Formula; Symmetry; System; Theory; Calculated band gap [eV]
TiSiO₄; Cmmm, orthorhombic; -; QSGW; 3.9
HgZnMg₂SSe₃; Pm, monoclinic; at a pressure of 4 GPa; HSEsol; 1.9
In₃Ni₂Co; P4/mmm, tetragonal; -; DFT-PBEsol; 0.0
SrO₂; Pnma, orthorhombic; -1.6% equibiaxial strain in (001); TPSSh; 4.0
V₂MgO₅; Cmcm, orthorhombic; -; LAK; 1.5
CuAg₂FrTe₂; C2/m, monoclinic; -; DFT (LDA); 1.7
InSeBr; P63mc; -; HSE06+D3; 2.6
ZrMnY₂S₆; R3, rhombohedral; magnetic configuration: parallel; DFT (LDA); 0.5